Task: estimate the ωB97M-V//r2SCAN+rVV10 result for the reaction O-H* + AlCl3 → O-AlCl2* + HCl at a full inhibitor layer of (dimethylamino)trimethylsilane (bound by SiMe3(NMe2) + H* → SiC3H9* + C2H7N; 0.7 per nm²) on methylated amorphous SiO2 (a model of SiOCH), with 2.8 Si-CH3 and 1.4 OH per nm² (1.45 nm² cell) (remark: not checked against measurements; one patch of a glass that a learned potential made; the slab may have a lower form).
Answer: reaction energy from the separated reactants to the separated products 0.52 eV

Q: What does transition-state theory on optB88-vdW//r2SCAN+rVV10 give for the reaction [C6H6N]* + HfCl4 → Cl* + [C6H6N]HfCl3 at a full inhibitor layer of aniline (bound by aniline + OH* → C6H6N* + H2O; 3.8 per nm²) on model ruthenium native oxide, disordered RuO<sub>2</sub> on Ru(0001), OH density 3.8 per nm² (in-plane cell area 1.57 nm², pressure of the gas 10 Pa) (remark: not checked against measurements; from a constrained structure, not a true saddle; its electronic state is in doubt; one patch of a glass that a learned potential made; the products lie above the transition state; with estimated vibrations)?
A: The E<sub>a</sub>(from adsorbed state, 250 °C) in the Arrhenius rate law is 0.98 eV, the log10 k<sub>fwd</sub> (k<sub>fwd</sub> in s⁻¹, adsorbed reactant) at 250 °C is 3.7 and the log10 of the reaction probability per surface collision at 250 °C is -10.3.